Simulation summary

HSE06 on r²SCAN+rVV10 geometries predicts that free-standing SnO₂ in the rutile structure (P42/mnm, (100) slab, thickness = 6 cation layers) (bare slab subjected to a biaxial strain of -2%) (remark: this method missed its lab check; the k-mesh can miss a band edge) has an ionisation energy (from the bulk band edge, mean of both faces) of 9.41 eV.

DFT (r2SCAN) predicts that an O atom (bonded to 3 In and 1 Zn; to 2 In and 1 Zn without the defect; 4.00 Å from the defect) at an O vacancy holding one H (charge -1; as H on metal; the missing O was bonded to 3 In and 1 Ga; nearest metals Ga at 1.7 Å, In at 2.4 Å, In at 2.6 Å, In at 2.9 Å and In at 3.4 Å) in amorphous In-Ga-Zn-O (In:Ga:Zn = 3:1:1) (remark: such values missed their lab check; a learned potential made the glass; it may ionize in a larger cell; metals trap two of the electrons, and in HSE06 such forms are almost never as stable as charge +1; includes a lasting rearrangement of the glass) has a quadrupole coupling C_Q of ¹⁷O of 2.49 MHz and a field-gradient asymmetry η of 0.27.

PBE0-D3(BJ) predicts that gaseous WCl5(NH2Me) has a dipole moment of 5.36 D, a HOMO energy of -6.56 eV, a calculated HOMO-LUMO gap of 2.35 eV, a zero-point energy of 197.5 kJ/mol, a standard entropy at 298 K of 486 J/(mol K) and a harmonic wavenumber of the strongest infrared band of 368 cm-1.

rev-vdW-DF2 predicts that the reaction ScCp2Cl* → Sc(cyclo[CCHCHCHCH])CpCl* + H* on Al/Sc-terminated Al3Sc(111) (remark: this method puts whole depositions too far uphill) has a reaction energy (each species adsorbed separately) of -0.92 eV.

ωB97M-V/C-PCM//B3LYP-D4 predicts that the wet-etch step in which aqueous F⁻ breaks the Ge-N bond of Ge(OH)₃-NHGe(OH)₃ (a surface cluster model of surface-oxidized germanium nitride) (3 added explicit waters, c(etchant) = 1 mol/L, along the associative path) (remark: this method missed its lab check; in ωB97M-V/SMD it lies below a neighboring minimum, so is no barrier from that side) has a Gibbs energy of the third transition state relative to the separated reactants (H transfer, 25 °C) of 16.7 kJ/mol.

optB88-vdW//rev-vdW-DF2 gives *AlCl₃ → *AlCl₂ + *Cl over Cu(111) (remark: this method puts whole depositions too far uphill) a reaction energy (each species adsorbed separately) of 0.19 eV.

r²SCAN+rVV10 predicts that the band of the bend of NH bonded to two Si (mixed with the antisymmetric Si-N stretch of NH bonded to two Si; the higher in wavenumber of 2 such; one mode per cell) at the reacting site after the step N-H* + MoF6 → N-MoF5* + HF on β-Si₃N₄(0001) surface terminated with 6.0 NH₂ and 6.0 NH per nm² (simulation cell of 1.5 nm²) (remark: not checked against measurements; the product may have lower forms) has an infrared intensity (per cell, field normal to the surface) of 16 km/mol.

DFT (PBEsol) predicts that Al-doped rutile TiO₂ with 2 Al replacing Ti and 1 O vacancy per 16 formula units (most energetically favorable configuration examined, (001) film with +2% biaxial misfit strain, symmetry Cm, ideal rutile parent-cell axes a ≤ b, constant-strain monodomain response at 0 K) (remark: the same calculation in r2SCAN+rVV10 missed its lab check; the rutile cell can't hold a distortion that may lower it; a very soft mode makes the permittivity uncertain normal to the film; the cell is polar, so this may be a frozen ferroelectric's response; undoped rutile TiO2 comes out much too soft) has a lowest principal static permittivity of 95.5, a middle principal static permittivity of 101 and a highest principal static permittivity of 630.

LAK ΔSCF on r²SCAN geometries gives a metal with a share of the trapped electrons at an O vacancy (charge 0) in amorphous In-Ga-Zn-O (In:Ga:Zn = 1:1:4) (remark: not checked against measurements; a learned potential made the glass; some sites may ionize in a larger cell) a core-level In 3d binding-energy shift (relative to its element's mean in the defect-free film, mean over 6 sites where that is In) of -0.34 eV, a core-level In 3d binding-energy shift (relative to its element's mean in the defect-free film, lowest of 6 sites where that is In) of -0.82 eV, a core-level In 3d binding-energy shift (relative to its element's mean in the defect-free film, highest of 6 sites where that is In) of 0.25 eV and a scatter (1σ) of the core-level In 3d binding-energy shift (over 6 sites where that is In) of 0.35 eV.

PBE0-D3(BJ) gives the gas-phase reaction cyclo[CHCHCHCHCHCHCHCH] → cyclo[CCHCHCCHCHCHCH] + H2 (remark: not checked against measurements) a reaction enthalpy at 298 K of 291.8 kJ/mol and a reaction entropy at 298 K and 1 bar of 136 J/(mol K).

PBEsol + Kubo-Greenwood predicts that randomly distributed C interstitials in ruthenium aluminide [Pm3̄m, cubic] (mean over directions with stationary atoms, 2.8 defects for every 100 sites of the host lattice) (remark: not checked against measurements) has a residual resistivity of 10.0 μΩ cm and a residual resistivity per defect concentration of 3.5 μΩ cm per % of sites.

ωB97M-V//r²SCAN+rVV10 gives the reaction O-H* + HfCp2Me2 → O-Hf(C5H5)Me2* + CpH (HfCp2Me2 = bis(cyclopentadienyl)dimethylhafnium) on amorphous SiO₂ surface bearing 4.1 OH groups per nm² (supercell area of 1.45 nm²) (remark: not checked against measurements; one patch of a glass that a learned potential made; the slab has a lower form) a reaction energy (from the separated reactants to the adsorbed products) of -0.98 eV, a reaction energy (from the separated reactants to the separated products) of -0.51 eV and a desorption energy of the gaseous product of 0.48 eV.